DFT results

Calculations on Mg$_{14}$ZnSn in No. 187 with DFT-r2SCAN yield a DOS at E$_{F}$ with SOC of 0.38 per eV per atom.